Simulation summary

formula, system, theory, remark, minimum bond distance r_min(Al–O) [Å], longest Al-O bond distance [Å], surface–adsorbate Al–N bond length [Å]
"chlorinated α-Al2O3(0001), with 5.1 terminal Cl and 5.1 bridging OH per nm²", "surface Al atom (bonded to 3 O, and to N of the adsorbate; 2.1 Å below the adsorbate-free surface's top heavy atom; one of 2 alike) beside the adsorbed product of the step O-H* + Hf(NEtMe)4 → O-Hf(NEtMe)3* + HNEtMe, coverage 0.73 per nm²", r2SCAN+rVV10, the product may have lower forms, 1.75, 1.78, 1.91